We ran ωB97X-D3(BJ) on gaseous InH2Br (name: bromodihydridoindium) and found that its harmonic frequency 1 of 6 (lowest to highest) is 262 cm^-1, its harmonic frequency 2 of 6 (lowest to highest) is 404 cm^-1, its harmonic frequency 3 of 6 (lowest to highest) is 546 cm^-1, its harmonic frequency 4 of 6 (lowest to highest) is 592 cm^-1, its harmonic frequency 5 of 6 (lowest to highest) is 1913 cm^-1 and its harmonic frequency 6 of 6 (lowest to highest) is 1916 cm^-1. When gaseous LuH2 (name: lutetium dihydride) is calculated with ωB97X-D3(BJ), the harmonic frequency 1 of 3 (lowest to highest) is 463 cm^-1, the harmonic frequency 2 of 3 (lowest to highest) is 1492 cm^-1 and the harmonic frequency 3 of 3 (lowest to highest) is 1556 cm^-1. When a pair made of a boron dopant on an aluminum site and hydrogen in an interstitial position in wurtzite AlN (charge -1, Cs symmetry, local vibrational mode: the 2nd highest of 5, a bend or wag of H across its bond to B) is calculated with HSE06 at r2SCAN's lattice, the harmonic vibrational frequency is 1676 cm^-1. When the band of the bend of SiH bonded to three Si (4 modes per cell) at the reacting site before the step SiH2Cl2(g) → SiHCl2* + H* (at two neighbouring top atoms (bare Si and bare Si)) on otherwise H-saturated Si(111) surface (1.2 nm² supercell) is calculated with GGA-PBEsol, the intensity-weighted average harmonic wavenumber is 590 cm^-1. We ran r2SCAN+rVV10 on the band of the symmetric C-H stretch of CH3 bonded to N (4 modes per cell) at the reacting site after the step O-H* + HfCp(NMe2)3 → O-Hf(C5H5)(NMe2)2* + HNMe2 on α-cristobalite SiO2(101) with 4.9 single silanols per nm² (1.6 nm² cell) (remark: such values missed their lab check in r2SCAN+rVV10; the product may have lower forms) and found that its intensity-weighted average harmonic wavenumber is 2950 cm^-1, its anharmonicity-corrected wavenumber (Morse model) is 2819 cm^-1 and its harmonic wavenumber ν̃ of the deuterated analogue (D instead of H) is 2120 cm^-1. When C on Si's site next to Ge on Si's site in 4H-SiC (space group P63mc) (4H polytype, charge 0, Cs symmetry, local vibrational mode: the 2nd highest of 4, mainly a stretch of C-C, in a phonon gap) is calculated with HSE06 at r2SCAN's lattice (remark: its lab check passed, but had no case like this), the harmonic vibrational frequency is 717 cm^-1. When the band of the twist of NH2 bonded to two Si (mixed with the Mo-N stretch of N bonded to Mo and Si; one mode per cell) at the reacting site before the step N-MoF5* + N2H4 → N-MoF4(NHNH2)* + HF (earlier: MoF6 binds at N-H and loses F as HF; one surface proton had also moved) on (0001) face of beta-Si₃N₄ carrying 6.0 NH₂ sites and 6.0 NH sites per nm² (1.5 nm² supercell) is calculated with rev-vdW-DF2 (remark: such values missed their lab check in r2SCAN+rVV10), the harmonic frequency is 1121 cm^-1. When a pair made of hydrogen in an interstitial position and hydrogen in an interstitial position in cubic AsB (space group F4̄3m) (charge 0, C3v symmetry, local vibrational mode: the 2nd highest of 6, mainly a stretch of As-H) is calculated with HSE06 at r2SCAN's lattice (remark: the cell may be too small), the harmonic frequency calculated in the 64-atom host supercell with one k-point is 2221 cm^-1. We ran HSE on S on Ge's site next to interstitial O in diamond-cubic Ge (space group Fd-3m) (at the measured lattice, charge 0, C1 symmetry, local vibrational mode: the 3rd highest of 4, mainly a stretch of Ge-S) and found that its harmonic frequency calculated in the 64-atom host supercell with one k-point is 357 cm^-1. We ran RPBE at r2SCAN's lattice on F on O's site next to N on O's site in α-Al2O3 (space group R-3c) (charge 0, C1 symmetry, local vibrational mode: the only one) (remark: its lab check passed, but had no case like this) and found that its harmonic vibrational frequency is 930 cm^-1. When As on Te's site next to interstitial H in zinc-blende CdTe (space group F-43m) (charge 0, C3v symmetry, local vibrational mode: the 2nd highest of 3, a bend or wag of H across its bond to As, 2-fold degenerate) is calculated with RPBE at r2SCAN's lattice, the harmonic frequency calculated in the 64-atom host supercell with one k-point is 431 cm^-1. We ran ωB97X-D3(BJ) on gaseous AlCl(SH) (name: chloro(sulfanyl)aluminium) and found that its harmonic frequency 1 of 6 (lowest to highest) is 136 cm^-1, its harmonic frequency 2 of 6 (lowest to highest) is 265 cm^-1, its harmonic frequency 3 of 6 (lowest to highest) is 452 cm^-1, its harmonic frequency 4 of 6 (lowest to highest) is 565 cm^-1, its harmonic frequency 5 of 6 (lowest to highest) is 685 cm^-1 and its harmonic frequency 6 of 6 (lowest to highest) is 2749 cm^-1. When the band of the symmetric W-F stretch of F bonded to W (mixed with the bend of OH bonded to two Hf; one mode per cell) at the reacting site after the step O-H* + WF6 → O-WF5* + HF on hydroxylated (1̄11) face of monoclinic-phase HfO₂ with singly coordinated OH at 2.3 nm⁻² and bridging OH at 2.3 nm⁻² (1.3 nm² supercell) is calculated with r2SCAN+rVV10 (remark: such values missed their lab check in r2SCAN+rVV10; the product may have lower forms), the harmonic frequency is 710 cm^-1 and the harmonic wavenumber ν̃ of the deuterated analogue (D instead of H) is 712 cm^-1. When gaseous AlHCl2⁻ (doublet, anion of: dichlorohydridoaluminium) is calculated with ωB97X-D3(BJ), the harmonic frequency 1 of 6 (lowest to highest) is 139 cm^-1, the harmonic frequency 2 of 6 (lowest to highest) is 396 cm^-1, the harmonic frequency 3 of 6 (lowest to highest) is 426 cm^-1, the harmonic frequency 4 of 6 (lowest to highest) is 562 cm^-1, the harmonic frequency 5 of 6 (lowest to highest) is 595 cm^-1 and the harmonic frequency 6 of 6 (lowest to highest) is 1749 cm^-1. We ran r2SCAN+rVV10 on the band of the in-plane vibration of H bonded to three Ru (the higher in wavenumber of 2 such; one mode per cell) at the reacting site after the step EtSH → SEt* + H* (EtSH dissociates at a bond to H) on clean (0001) surface of ruthenium (1.0 nm² supercell) (remark: such values missed their lab check in r2SCAN+rVV10; the product may have lower forms) and found that its harmonic frequency is 824 cm^-1 and its harmonic wavenumber ν̃ of the deuterated analogue (D instead of H) is 583 cm^-1. We ran PBEsol at r2SCAN's lattice on a native nitrogen interstitial in cubic BN (charge -1, D2d symmetry, local vibrational mode: the highest of 2, mainly a stretch of N-N) and found that its harmonic vibrational frequency is 1649 cm^-1. We ran PBEsol at r2SCAN's lattice on a lithium dopant on a gallium site in wurtzite GaN (space group P6₃mc) (charge 0, Cs but nearly C3v symmetry, local vibrational mode: the highest of 5, mainly a stretch of N-Li, in a phonon gap) (remark: its lab check passed, but had no case like this) and found that its harmonic vibrational frequency is 461 cm^-1. We ran HSE06 at r2SCAN's lattice on a pair made of an oxygen-on-nitrogen antisite defect and hydrogen in an interstitial position in N₂OSi₂ (space group Cmc2₁) (charge 0, C1 symmetry, local vibrational mode: the 2nd highest of 2, a bend or wag of H across its bond to Si, in a phonon gap) (remark: its lab check passed, but had no case like this) and found that its harmonic vibrational frequency is 843 cm^-1. We ran r²SCAN on a pair made of a chlorine dopant on an oxygen site and hydrogen in an interstitial position in baddeleyite (O₂Zr) (charge +2, at a 3-fold site of O, C1 symmetry, local vibrational mode: the 2nd highest of 2, a bend or wag of H across its bond to O) and found that its harmonic vibrational frequency is 894 cm^-1 and its harmonic LVM frequency with one ¹⁶O located 0.97 Å from the defect H replaced by ¹⁸O is 891 cm^-1. We ran r²SCAN on a pair made of hydrogen in an interstitial position and a native oxygen interstitial in beta-Ga₂O₃ (charge -1, C1 but nearly Cs symmetry, local vibrational mode: the 5th highest of 5, mostly of atoms other than the defect's H and O) (remark: its lab check passed, but had no case like this) and found that its harmonic vibrational frequency is 864 cm^-1 and its harmonic frequency ω with the defect oxygen atom labeled as ¹⁸O instead of ¹⁶O is 862 cm^-1. We ran ωB97X-D3(BJ) on gaseous GaClI2⁻ (doublet, anion of: chlorodiiodogallium) and found that its harmonic frequency 1 of 6 (lowest to highest) is 53 cm^-1, its harmonic frequency 2 of 6 (lowest to highest) is 83 cm^-1, its harmonic frequency 3 of 6 (lowest to highest) is 100 cm^-1, its harmonic frequency 4 of 6 (lowest to highest) is 193 cm^-1, its harmonic frequency 5 of 6 (lowest to highest) is 224 cm^-1 and its harmonic frequency 6 of 6 (lowest to highest) is 335 cm^-1. When interstitial H next to interstitial H in anatase TiO2 (space group I41/amd) (charge +2, C2h symmetry, local vibrational mode: the highest of 4, shared by the defect's H and H) is calculated with HSE06 at r2SCAN's lattice, the harmonic vibrational frequency is 3640 cm^-1. We ran HSE06 at r2SCAN's lattice on a pair made of a nitrogen dopant on an oxygen site and a zinc dopant on an indium site in bixbyite In₂O₃ (space group Ia3̄) (charge +1, C1 symmetry, local vibrational mode: the only one, mainly a stretch of O-N) (remark: its lab check passed, but had no case like this) and found that its harmonic vibrational frequency is 1099 cm^-1. When C on O's site in wurtzite ZnO (space group P63mc) (charge -1, Cs symmetry, local vibrational mode: the 2nd highest of 3, mainly a stretch of Zn-C) is calculated with RPBE at r2SCAN's lattice (remark: its lab check passed, but had no case like this; may lie within the host's longitudinal optical band), the harmonic vibrational frequency is 621 cm^-1. When a pair made of a carbon dopant on an oxygen site and hydrogen in an interstitial position in ordered Hf₀.₅Zr₀.₅O₂ (space group Pc) (polar orthorhombic phase, Hf and Zr in alternate (001) planes, charge -1, at a 4-fold site of O, C1 symmetry, local vibrational mode: the 2nd highest of 3, a bend or wag of H across its bond to C) is calculated with PBEsol at r2SCAN's lattice, the harmonic vibrational frequency is 990 cm^-1.